Simulation summary

formula  space group  system  theory  remark  result
Mg6PtAg2  P-3m1  (10-10) surface, 16.2 Å film  MS-PBEl  doubtful: the cells may differ in a second way, such as a distortion that only some of them made, so their differences needn't come from the stated change  mean density of states in a window of roughly ±0.2 eV centred on E_F 0.407 states/eV per atom
BaMg₂Ag₂Ga₂(101̄1) surface  R3̄m  t_film = 11.6 Å  optPBE-vdW  doubtful  mean density of states in a window of roughly ±0.2 eV centred on E_F 0.461 states/eV per atom
La2Zr3Zn2  -  (11-20) film, about 8 Å thick (on the ordered crystal's own axes), with Lu for the outermost La  BEEF-vdW  -  mean density of states in a window of roughly ±0.2 eV centred on E_F 1.184 states/eV per atom
ZrPd₂In  -  (110) surface slab, ≈7-Å-thick layer  BLYP  -  mean density of states in a window of roughly ±0.2 eV centred on E_F 0.813 states/eV per atom
ZrTi₂WN₂(010) surface  Amm2  t_film = 3.5 Å  MS0  -  mean density of states in a window of roughly ±0.2 eV centred on E_F 0.894 states/eV per atom
Ca₂Pd₂Ag(100) surface  Immm  t_film = 6.7 Å  r2SCAN+SOC  -  mean density of states in a window of roughly ±0.2 eV centred on E_F 0.463 states/eV per atom
HfPdSi₂(010) surface  Pmc2₁  t_film = 13.9 Å  PBEsol  -  mean density of states in a window of roughly ±0.2 eV centred on E_F 0.646 states/eV per atom
MgYPdAu  -  (110) surface slab, ≈12-Å-thick layer  r²SCAN  -  mean density of states in a window of roughly ±0.2 eV centred on E_F 0.600 states/eV per atom
Sc₆Sb₅Te(010) surface  C2/m  t_film = 18.5 Å  HSE06  -  mean density of states in a window of roughly ±0.2 eV centred on E_F 0.264 states/eV per atom
LaRhSn  P6̄2m  -  r²SCAN  -  mean density of states in a window of roughly ±0.2 eV centred on E_F 0.702 states/eV per atom
Hf4InC2Sb  -  (11-20) film, about 8 Å thick (on the ordered crystal's own axes), with Bi for the outermost Sb  N12  -  mean density of states in a window of roughly ±0.2 eV centred on E_F 0.542 states/eV per atom
NiAu₄Sn₁₀(0001) surface  R3̄m  t_film = 19.9 Å  PBEsol  -  mean density of states in a window of roughly ±0.2 eV centred on E_F 0.463 states/eV per atom
Y₄RuPt₃(110) surface  P4/mmm  t_film = 7.3 Å  PBEsol  doubtful  mean density of states in a window of roughly ±0.2 eV centred on E_F 0.762 states/eV per atom
RuNi₂Cu₂(0001) surface  R3̄m  t_film = 10.2 Å  PBEsol  -  mean density of states in a window of roughly ±0.2 eV centred on E_F 0.859 states/eV per atom
Ag₂Cu₂TeO₆(010) surface  C2/m  t_film = 4.4 Å  PBEsol  not the ground state  mean density of states in a window of roughly ±0.2 eV centred on E_F 0.576 states/eV per atom; spin polarisation in the vicinity of the Fermi level -36.70 %; largest single-site spin moment (m_max) 0.400 μ_B
TiV₂Mo(110) surface  F4̄3m  t_film = 4.3 Å  PBEsol  -  mean density of states in a window of roughly ±0.2 eV centred on E_F 1.744 states/eV per atom
Sc₃Rh₂Pt(101) surface  P4/mmm  t_film = 9.1 Å  HSE12  -  mean density of states in a window of roughly ±0.2 eV centred on E_F 0.246 states/eV per atom
Hf₃PtS₄Te₄  P2/m  two-dimensional structure, 2-layer stack  HSE06+D3(BJ)  -  mean density of states in a window of roughly ±0.2 eV centred on E_F 0.207 states/eV per atom
AuAgIn₄(101) surface  P4/mmm  t_film = 15.1 Å  OFR2  -  mean density of states in a window of roughly ±0.2 eV centred on E_F 0.436 states/eV per atom
LaTiSb₂  P4/nmm  -  PBEsol  -  mean density of states in a window of roughly ±0.2 eV centred on E_F 0.784 states/eV per atom; arithmetic mean of the Voigt and Reuss shear moduli 40.59 GPa; aggregate Young's modulus Y (VRH) 103.3 GPa; elastic stiffness constant C11 113.8 GPa; elastic stiffness constant C12 62.81 GPa; elastic stiffness constant C13 54.62 GPa
CuGaAl(100) surface  P4/nmm  t_film = 16.3 Å  optB88-vdW  -  mean density of states in a window of roughly ±0.2 eV centred on E_F 0.345 states/eV per atom
MgFe₂(101̄0) surface  P6₃/mmc  t_film = 12.4 Å  PBEsol  -  mean density of states in a window of roughly ±0.2 eV centred on E_F 0.974 states/eV per atom; spin polarisation in the vicinity of the Fermi level -16.80 %; largest single-site spin moment (m_max) 2.427 μ_B
Ir₂In₃  -  (0001) surface slab, roughly 11 Å in thickness, outermost In sites occupied by Ga  optB88-vdW  -  mean density of states in a window of roughly ±0.2 eV centred on E_F 0.504 states/eV per atom
W₂Al  -  (112̄0) surface slab, approximately 13 Å thick, {110} in cubic notation  PBEsol  -  mean density of states in a window of roughly ±0.2 eV centred on E_F 0.653 states/eV per atom
MgLa₂Y(100) surface  I4̄m2  t_film = 4.9 Å  vdW-DF-cx  -  mean density of states in a window of roughly ±0.2 eV centred on E_F 1.613 states/eV per atom
ZrNiAl-type LaPdSn(101̄0) surface  -  t_film = 6.6 Å  r²SCAN  doubtful  mean density of states in a window of roughly ±0.2 eV centred on E_F 0.684 states/eV per atom
TiVZn₄(110) surface  P4/mmm  t_film = 9.6 Å  r²SCAN  doubtful: the cell isn't fully relaxed  mean density of states in a window of roughly ±0.2 eV centred on E_F 0.435 states/eV per atom; spin polarisation in the vicinity of the Fermi level 9.78 %; largest single-site spin moment (m_max) 2.317 μ_B
Sr2MgAu  P4/mmm  (110) surface, 10.8 Å film  LDA  -  mean density of states in a window of roughly ±0.2 eV centred on E_F 0.755 states/eV per atom
Ti₄CrGe₃(101) surface  I4/mcm  t_film = 8.8 Å  PBEsol  -  mean density of states in a window of roughly ±0.2 eV centred on E_F 1.094 states/eV per atom
Mg₂Ga(101̄1) surface  P6₃/mmc  t_film = 10.6 Å  PBEsol  -  mean density of states in a window of roughly ±0.2 eV centred on E_F 0.420 states/eV per atom
BaSr  -  (001) surface slab, ≈10-Å-thick layer  PBEsol  -  mean density of states in a window of roughly ±0.2 eV centred on E_F 1.422 states/eV per atom
SrCuGe  I4₁md  -  r²SCAN  -  mean density of states in a window of roughly ±0.2 eV centred on E_F 0.440 states/eV per atom